DFT results

- Ru (space group P63/mmc), Zr on Ru's site at the I1 stacking fault on (0001): r²SCAN (remark: this method missed its lab check) Δγ per 1% of sites (dilute random solution estimate) -17.3 mJ/m²
- Au (space group No. 225), Mo substituting for Au at an intrinsic stacking fault (ISF) on (111): r²SCAN (remark: this method missed its lab check) Δγ per 1% of sites (dilute random solution estimate) 4.6 mJ/m²
- InP (space group No. 216), As substituting for P at an intrinsic stacking fault (ISF) on (111), charge state 0: r2SCAN (VASP) (remark: not checked against measurements; no larger than its uncertainty) change in the fault energy per 1% of sites (of the P sites, estimated for a dilute random solution) 0.1 mJ/m²
- Pt (space group Fm-3m), Cd on Pt's site at the intrinsic stacking fault on (111): r²SCAN (remark: this method missed its lab check) Δγ per 1% of sites (dilute random solution estimate) -7.2 mJ/m²
- Rh (space group Fm-3m), Cd on Rh's site at the coherent twin boundary on (111): r²SCAN (remark: this method missed its lab check) Δγ per 1% of sites (dilute random solution estimate) -2.9 mJ/m²
- Ir (space group Fm-3m), Re on Ir's site at the intrinsic stacking fault on (111): r²SCAN (remark: this method missed its lab check) Δγ per 1% of sites (dilute random solution estimate) -16.4 mJ/m²
- Cu (space group No. 225), Ni substituting for Cu at an intrinsic stacking fault (ISF) on (111): r²SCAN (remark: this method missed its lab check) Δγ per 1% of sites (dilute random solution estimate) 1.2 mJ/m²
- Al (space group No. 225), Mo solute atom at an Al lattice site, coherent TB on (111),: r2SCAN (VASP) (remark: this method missed its lab check; the reference site may not be converged) Δγ per 1% of sites (dilute random solution estimate) 9.5 mJ/m²